Computed values

Q: What does LDA give for Ge3Si3N8 (No. 5)?
A: The electron band mass is 0.44 mₑ.

Task: estimate the GGA-PBE result for Pb4HgSnSe6 (P-3m1) (remark: doubtful: the gap is so narrow that the bands may be inverted).
Answer: electron band mass 0.13 mₑ

Task: estimate the optB88-vdW result for MgSn3Cd2O6 (P4mm) (at 3 GPa).
Answer: electron band mass 1.36 mₑ

Q: What does r²SCAN give for Sr2Ca2As2O (No. 35) (+2% biaxial strain in the (100) plane)?
A: The electron band mass is 0.32 mₑ.

Task: estimate the r²SCAN result for an ultrathin sheet of InGaS2 (+1% biaxial strain in its plane).
Answer: electron band mass 0.22 mₑ

Q: What does vdW-DF-C09 give for W2SSe3 (P3m1) (-1.5% uniaxial strain along [1-100], other dimensions held) (remark: doubtful)?
A: The electron band mass is 0.46 mₑ.

Task: estimate the r²SCAN result for HfZrTi2O8 (No. 12) (-0.5% biaxial strain in the (100) plane).
Answer: electron band mass 0.96 mₑ

Task: estimate the AM05 result for KLiNb2O6 (No. 155).
Answer: electron band mass 0.48 mₑ

Task: estimate the GGA-PBEsol result for T1-phase sodium metaniobate (-3% biaxial strain in the (001) plane).
Answer: electron band mass 0.43 mₑ

Q: What does rev-vdW-DF2 give for Sn3GeSe4 (No. 6) (+0.5% biaxial strain in the (001) plane)?
A: The electron band mass is 0.21 mₑ.

Task: estimate the LDA result for GaAl2N3 (Cm) (+1.5% biaxial strain in the (010) plane, other dimensions held).
Answer: electron band mass 0.27 mₑ

Task: estimate the mBJ result for SrCaSn2O6 (No. 121).
Answer: electron band mass 0.36 mₑ

Task: estimate the GLLB-SC result for an ultrathin sheet of SnGeSSe (+2% uniaxial strain along a shortest lattice vector).
Answer: electron band mass 0.17 mₑ

Experiment gives unstrained BaTiO3 (phase not stated) an electron mass of 10 m_e (smallest effective mass, slightly oxygen-deficient).
Task: estimate the PW91 result for cubic BaTiO3 (Pm-3m) (+1.2% biaxial strain in the (001) plane).
Answer: electron band mass 0.63 mₑ

In the lab, unstrained ZnS (phase not stated) shows an electron mass of 0.28 m_e (300 K).
Task: estimate the GGA-PBE result for 10H-zinc monosulfide (+1.6% biaxial strain in the (0001) plane, other dimensions held).
Answer: electron band mass 0.16 mₑ

Task: estimate the r2SCAN+D3(BJ) result for BiSbBr (No. 8) (remark: doubtful: the gap is so narrow that the bands may be inverted).
Answer: electron band mass 0.32 mₑ